At the HSE06 level, a $\mathrm{W_{i}}$ center in zinc blende GaAs in F-43m, no. 216 (M$_{tot}$ = 2 μ_B at q = +2, M$_{tot}$ = 1 μ_B at q = +1) (remark: from an extrapolated curve; such barriers missed their lab check, and real ones can be far lower) shows a ΔE$_b$ for electron capture, q = +2 (classical, from potential energy curves along the configuration coordinate) of 0.71 eV and a classical activation energy for hole capture at charge +1, from the CC diagram of 0.15 eV.
At the HISS level, a $\mathrm{Ru_{Ti}}$ center in rutile TiO$_2$ in P4$_2$/mnm, no. 136 (M$_{tot}$ = 2 μ_B at q = 0, M$_{tot}$ = 1 μ_B at q = -1) (remark: depends on the cell's size; the host also self-traps holes; such barriers missed their lab check, and real ones can be far lower) shows a classical activation energy for hole capture at charge -1, from the CC diagram of 0.94 eV and an E$_b$ (Marcus), hole capture, q = -1 of 0.94 eV.
According to DD-r2SCAN, a $\mathrm{V_{Zr}}$ center in zircon (ZrSiO$_4$) (M$_{tot}$ = 2 μ_B at q = +2, M$_{tot}$ = 1 μ_B at q = +1) (remark: a real capture probably passes through an excited state; from an extrapolated curve; such barriers missed their lab check, and real ones can be far lower) has a classical activation energy for hole capture at charge +1, from the CC diagram of 0.01 eV.
According to DD-r2SCAN, a $\mathrm{Bi_{Zr}}$ center in monoclinic ZrO$_2$ (M$_{tot}$ = 1 μ_B at q = 0, M$_{tot}$ = 0 μ_B at q = -1) (remark: one charge is never the lowest (negative U); such barriers missed their lab check, and real ones can be far lower) has a ΔE$_b$ for electron capture, q = 0 (classical, from potential energy curves along the configuration coordinate) of 1.94 eV and a non-radiative electron-capture barrier by Marcus theory, starting from charge state 0 of 2.17 eV.
At the HSE06 level, the $\mathrm{Si_{Ge}}$-$\mathrm{V_{Ge}}$ complex in diamond-cubic Ge in Fd-3m, no. 227 (M$_{tot}$ = 1 μ_B at q = -1, M$_{tot}$ = 2 μ_B at q = -2) (remark: the spin is unsure; the pair isn't bound at some charges; the carrier changes its orbital on the way; such barriers missed their lab check, and real ones can be far lower) shows a ΔE$_b$ for electron capture, q = -1 (classical, from potential energy curves along the configuration coordinate) of 0.20 eV.
According to HSE06, a $\mathrm{V_{Ga}}$ center in zinc blende GaSb (M$_{tot}$ = 2 μ_B at q = -1, M$_{tot}$ = 1 μ_B at q = -2) (remark: the spin is unsure; from an extrapolated curve; such barriers missed their lab check, and real ones can be far lower) has a ΔE$_b$ for electron capture, q = -1 (classical, from potential energy curves along the configuration coordinate) of 0.43 eV and a classical activation energy for hole capture at charge -2, from the CC diagram of 0.35 eV.
At the r2SCAN level, a $\mathrm{Na_{In}}$ center in zinc blende InP (M$_{tot}$ = 0 μ_B at q = 0, M$_{tot}$ = 1 μ_B at q = -1) (remark: the spin is unsure; one vibration describes it poorly; one charge would lose its carrier to a band; such barriers missed their lab check, and real ones can be far lower) shows a ΔE$_b$ for electron capture, q = 0 (classical, from potential energy curves along the configuration coordinate) of 0.24 eV.
According to DD-r2SCAN, the $\mathrm{Ge_{Si}}$-$\mathrm{C_{i}}$ complex in diamond cubic Si in Fd-3m, no. 227 (M$_{tot}$ = 1 μ_B at q = +1, M$_{tot}$ = 0 μ_B at q = 0) (remark: from an extrapolated curve; such barriers missed their lab check, and real ones can be far lower) has a classical activation energy for hole capture at charge 0, from the CC diagram of 0.16 eV.